Computed values

With r2SCAN+rVV10, we obtain for the reaction TaCl5 → TaCl4* + Cl* (dissociative adsorption) on pristine Ir(111) surface (A = 1.02 nm² per surface cell) a zero-point correction to the activation barrier (from the adsorbed state) of -0.01 eV, a zero-point correction to the transition-state energy (relative to the separated reactants) of 0.01 eV, a zero-point correction to the adsorption energy before reaction of 0.03 eV and a zero-point correction to the reaction energy (from the separated reactants to the product) of 0.01 eV. With r2SCAN+rVV10, we obtain for the reaction AsH3(g) → AsH2* + H* (dissociative adsorption) at the two atoms of one dimer (bare Si and bare Si) on clean Si(001)-2×1, with one P atom just under the site (2.36 nm² cell) (remark: the adsorbed state is at another site) a zero-point correction to the activation barrier (from the adsorbed state) of -0.07 eV and a zero-point correction to the adsorption energy before reaction of 0.07 eV. Calculations on the reaction NH2* → NH* + H* (decomposition of an adsorbed fragment; the group's H moves to a surface N atom that is three or more bonds from its site, and its N atom bonds to a surface Al atom that is two bonds from its site) at two bonded surface atoms (Al-NH2 and N-H) on otherwise clean AlN(11-20) (in-plane supercell area of 1.07 nm²) with r2SCAN+rVV10 yield a zero-point correction to the activation barrier of -0.12 eV and a zero-point correction to the reaction energy of 0.00 eV. With r2SCAN+rVV10, we obtain for the etch step *TiI + *I → TiI2(g) (the Ti is an adatom, and takes I from the terrace) on Ti(0001) bearing 0.8 terrace I per nm² (surface area of 1.19 nm² per cell) (remark: r2SCAN+rVV10's magnetism here may be an artefact; the saddle may be that of another motion) a zero-point correction to the activation barrier of -0.01 eV. With r2SCAN+rVV10, we obtain for the etch step (*Si)GeF3 + *Si-F → *Si + *Si + GeF4(g) (GeF4 leaving, with a neighbour's F; once the site has reacted with 2 F2; Ge in place of the reacting Si atom) on Si(100)-(2×1) slab fully F-capped at the dimers, one F per dimer atom (surface area of 1.18 nm² per cell) a zero-point correction to the activation barrier of -0.05 eV and a zero-point correction to the reaction energy (to the separated products) of -0.06 eV. With r2SCAN+rVV10, we obtain for the reaction H* + H* → H2(g) (recombinative desorption) at the two atoms of one dimer (In-H and P-H) on otherwise clean InP(001) with the (2×4) mixed-dimer reconstruction (A = 2.77 nm² per surface cell) a zero-point correction to the activation barrier of -0.09 eV and a zero-point correction to the reaction energy (to the separated products) of -0.10 eV. Calculations on the reaction Sn (adatom) + Ga (top layer) → Sn (top layer) + Ga (adatom) (an adatom's exchange into the top layer) on clean (110)-oriented GaAs surface (A = 1.35 nm² per surface cell) with r2SCAN+rVV10 yield a zero-point correction to the activation barrier of -0.02 eV and a zero-point correction to the reaction energy of -0.01 eV. Calculations on the reaction H* + H* → H2(g) (recombinative desorption; both atoms leave one Ge atom) with both atoms from the first of two neighbouring top atoms that aren't dimerised (GeH-H and GeH-H) on H-covered Si(001)-2×1, with its top three layers of Ge (2.36 nm² cell) with r2SCAN+rVV10 yield a zero-point correction to the activation barrier of -0.12 eV and a zero-point correction to the reaction energy (to the separated products) of -0.13 eV. Calculations on the reaction O-H* + O-Hf(NEtMe)3* → (O)2Hf(NEtMe)2* + HNEtMe (later ligand exchange; following O-H* + Hf(NEtMe)4 → O-Hf(NEtMe)3* + HNEtMe; the grafted Hf is bonded to one O and one OH of the surface) on hydroxylated hexagonal La2O3(0001), with 10.0 OH per nm² (1.20 nm² cell) with r2SCAN+rVV10 yield a zero-point correction to the activation barrier of -0.11 eV and a zero-point correction to the reaction energy (to the separated products) of 0.04 eV. Calculations on the etch step *GaCl2 + HF(g) → *GaCl2-F + H (on 1 N) (HF splitting its H-F bond) on GaN(0001), with three Cl for every four top Ga atoms (surface area of 1.05 nm² per cell) with r2SCAN+rVV10 (remark: the polar slab has an unscreened field; the saddle covers only a later part of the step) yield a zero-point correction to the activation barrier (from the adsorbed state) of -0.07 eV and a zero-point correction to the transition-state energy (relative to the separated reactants) of 0.00 eV. Calculations on the reaction O-HfCl3* + H2O → O-HfCl2(OH)* + HCl (co-reactant's ligand exchange; following O-H* + HfCl4 → O-HfCl3* + HCl; the grafted Hf is bonded to two O and one OH of the surface) on hydroxylated monoclinic ZrO₂(001) with 7.5×10¹⁴ cm⁻² bridging OH groups (A = 1.07 nm² per surface cell) with r2SCAN+rVV10 (remark: other bonds change too) yield a zero-point correction to the activation barrier (from the adsorbed state) of -0.07 eV, a zero-point correction to the transition-state energy (relative to the separated reactants) of 0.06 eV and a zero-point correction to the reaction energy (from the separated reactants to the separated products) of -0.07 eV. Calculations on the reaction O-H* + O-Co(C5H5)* → (O)2Co* + CpH (later ligand exchange; following O-H* + CoCp2 → O-Co(C5H5)* + CpH; the grafted Co is bonded to one O and one OH of the surface) on amorphous SiO₂ with 4.1 OH/nm² (A = 1.45 nm² per surface cell) with r2SCAN+rVV10 (remark: one patch of a glass that a learned potential made) yield a zero-point correction to the activation barrier of -0.15 eV and a zero-point correction to the reaction energy (to the separated products) of -0.06 eV. Calculations on the reaction SiH2Cl2(g) → SiH2Cl* + Cl* (dissociative adsorption; SiH2Cl goes to the As atom and Cl to the Si atom) at the two atoms of one dimer (bare Si and bare As) on otherwise H-terminated Si(001)-(2×1) (A = 2.36 nm² per surface cell) with r2SCAN+rVV10 yield a zero-point correction to the activation barrier (from the adsorbed state) of -0.01 eV, a zero-point correction to the transition-state energy (relative to the separated reactants) of 0.01 eV, a zero-point correction to the adsorption energy before reaction of 0.02 eV and a zero-point correction to the reaction energy (from the separated reactants to the product) of 0.01 eV. Calculations on the etch step NF3(g) → 2 F (each on 1 W) + NF (on 1 O) (NF3 breaking its N-F bond) on adsorbate-free m-WO₃(001) (surface area of 1.08 nm² per cell) with r2SCAN+rVV10 yield a zero-point correction to the activation barrier (from the adsorbed state) of -0.03 eV, a zero-point correction to the transition-state energy (relative to the separated reactants) of 0.02 eV, a zero-point correction to the adsorption energy before reaction of 0.05 eV and a zero-point correction to the reaction energy (from the separated reactants to the product) of 0.04 eV. Calculations on the etch step *Al + *OH + HF(g) → *Al-F + H2O(g) (HF turning OH into H2O) on hydroxylated (0001) surface of α-Al₂O₃ with a bridging OH density of 15.3 nm⁻² (surface area of 1.37 nm² per cell) with r2SCAN+rVV10 yield a zero-point correction to the activation barrier (from the adsorbed state) of -0.03 eV, a zero-point correction to the transition-state energy (relative to the separated reactants) of 0.06 eV, a zero-point correction to the adsorption energy before reaction of 0.09 eV and a zero-point correction to the reaction energy (from the separated reactants to the separated products) of -0.02 eV. With r2SCAN+rVV10, we obtain for the reaction N-H* + Sn(NMe2)4 → N-Sn(NMe2)3* + HNMe2 (first ligand exchange) on β-Si3N4(0001) with 6.0 NH2 and 6.0 NH per nm² (1.50 nm² cell) a zero-point correction to the activation barrier (from the adsorbed state) of -0.11 eV, a zero-point correction to the transition-state energy (relative to the separated reactants) of -0.09 eV, a zero-point correction to the adsorption energy before reaction of 0.02 eV and a zero-point correction to the reaction energy (from the separated reactants to the separated products) of 0.05 eV.